{"formula": "CaTiPt2Al", "sg": "I-4m2", "xc": "HISS", "remark": "without LO-TO splitting", "highest-frequency Γ mode without LO–TO splitting [1/cm]": 338}